| Crystal | Symmetry | System | Method | Result | experiment |
|---|---|---|---|---|---|
| SnSb2Te4 | P2/m, no. 10 | - | r2SCAN+rVV10 | formation energy -0.14 eV atom⁻¹ | SnSb2Te4 (R-3m): formation enthalpy -140.4 kJ/mol, or -0.2079 eV/atom (298 K, EMF) |
| Ba7SrCaSi12O15C6N20 | P1, no. 1 | gap: own, wavelength: 546, thickness: 500 | an independent-particle absorption spectrum (r2SCAN, shifted to PBE0's gap) | calculated energy of the absorption threshold above the fundamental gap 0.14 eV; refractive index at 546 nm 1.76; optical anisotropy Δn (546 nm) 0.220 | - |